Simulation summary

Task: estimate the DFT-r2SCAN result for Al2Hf5N3 (space group R-3m, No. 166).
Answer: net spin moment 0.00 Bohr magnetons per atom

Q: What does r²SCAN+rVV10 give for CsCd4As3 (space group P4/mmm, No. 123)?
A: The net spin moment is 0.00 Bohr magnetons per atom.

Task: estimate the DFT-r2SCAN result for LiBeAlSi3As6 (space group P21, No. 4).
Answer: net spin moment 0.00 Bohr magnetons per atom

Q: What does DFT-r2SCAN give for Rh2ZnTe (space group Fm-3m, No. 225)?
A: The net spin moment is 0.00 Bohr magnetons per atom.

Q: What does r²SCAN+rVV10 give for WAs2Se2 (space group P3m1)?
A: The net spin moment is 0.00 Bohr magnetons per atom.

Q: What does DFT-r2SCAN give for CsCo24Ge26 (space group Pm) (remark: the magnetic order is undecided)?
A: The net spin moment is 0.06 Bohr magnetons per atom.

Q: What does r²SCAN+U+rVV10 give for triclinic FeVO4 (space group P-1, No. 2)?
A: The net spin moment is 0.00 Bohr magnetons per atom.

Q: What does r²SCAN+U give for Sr7LaCu4(CO4)(AsO4)7 (space group Pm, No. 6)?
A: The net spin moment is 0.00 Bohr magnetons per atom.